Simulation summary

Q: What does HSE06@PBE give for a (11$\bar{2}$0)-oriented MgZnO$_2$ surface (space group #156) (9.8 Å thick film)?
A: The electron affinity is 3.34 eV.

Task: estimate the PET-OMat-S+D3(BJ) (machine-learned potential) result for an ultrathin sheet of S1 Sb4 Se1 Te4 (space group Pm) (N = 2 layers).
Answer: cleavage energy 0.42 J/m²

Q: What does DFT (LDA) give for a two-dimensional structure of PdSeO$_3$ (space group #11) (layer count 2)?
A: The calculated smallest direct gap is 1.228 eV.

Task: estimate the DFT-r2SCAN result for the point defect Si$_\text{As}$ in Ga$_2$AlP$_2$As (space group #156) (1 of 4 replaced).
Answer: lattice constant a 3.892 Å, lattice constant c 9.660 Å, mean distance from the doped site to its 4 nearest neighbours 2.405 Å and change in volume per atom -0.148 %

Task: estimate the PET-MAD-S 1.6 (machine-learned potential) result for the (110) surface of AgInTe2 (space group I-42d) (6.7 Å film).
Answer: surface energy 0.28 J/m²

Task: estimate the DFT-PBEsol result for a (11$\bar{2}$0)-oriented PdZn surface (space group #166) (5.7 Å thick film) (remark: doubtful: it includes the strain energy of another functional's geometry).
Answer: surface energy 1.55 J/m²

Q: What does DFT-PBEsol give for a neutral Sr vacancy (site 3 of 3) in Sr5CdO6 (space group Pmmm) (24-atom cell)?
A: The mean outward shift of the defect site's first shell of neighbours is 0.199 Å and the largest shift of a host atom is 0.215 Å.

Task: estimate the DFT-PBE result for the point defect Fe$_\text{Al}$ in In$_2$AlPAs$_2$ (space group #8) (16.7% Fe doping).
Answer: calculated gap between filled and empty levels 0.066 eV

Task: estimate the DFT-PBE result for a (100)-oriented LiAgF$_2$ surface (space group #31) (7.8 Å thick film).
Answer: surface energy 0.28 J/m²

Task: estimate the MACE-MPA-0+D3(BJ) (machine-learned potential) result for 2H-SnS2 (space group P-3m1).
Answer: volume 22.2 Å³ per atom

Task: estimate the DFT (LDA) result for the point defect V$_\text{Na}^{0}$ in NaSi$_2$N$_3$ (space group #8) (36-atom host supercell, chemical potentials taken from the elemental phases) (remark: doubtful: it includes the strain energy of another functional's geometry).
Answer: defect formation energy 3.25 eV

Q: What does RPBE give for AlIn$_3$P$_2$As$_2$ (space group #1)?
A: The mean electron mass is 0.06 electron masses.

Task: estimate the DFT-PBEsol result for the (010) surface of SnGe2N4 (space group P21/m) (4.8 Å film).
Answer: electron affinity 5.86 eV

Task: estimate the PBE+D3(BJ) result for a two-dimensional structure of TiSnSe$_4$ (space group #12) (1 layer thick) (remark: doubtful).
Answer: cleavage energy 0.41 J/m²

Task: estimate the r2SCAN+rVV10 result for a (001) film of AuNiSn (about 12 Å thick).
Answer: density of states within about 0.2 eV of the Fermi level 0.650 states/eV per atom

Q: What does DFT-r2SCAN give for the (10-10) surface of YAl2N3 (space group P-3m1) (13.4 Å film) (remark: doubtful: it includes the strain energy of another functional's geometry)?
A: The surface energy is 2.05 J/m².